Calculated properties

- KNaTl2Cl8 (I-4): r2SCAN+rVV10 quadrupole coupling size (Na) 0.419 MHz, highest NQR line (Na) 0.210 MHz
- RbK3Mo2O8 (P-3m1, trigonal): DFT-r2SCAN quadrupole coupling size (Mo) 1.72 MHz, highest NQR line (Mo) 0.515 MHz
- RbAlH2 (Pnma, orthorhombic): DFT-r2SCAN quadrupole coupling size (Al) 7.65 MHz, highest NQR line (Al) 2.20 MHz
- SrRu2IrGa4 (R-3m, rhombohedral): DFT-r2SCAN quadrupole coupling size (Ru) 11.6 MHz, highest NQR line (Ru) 3.49 MHz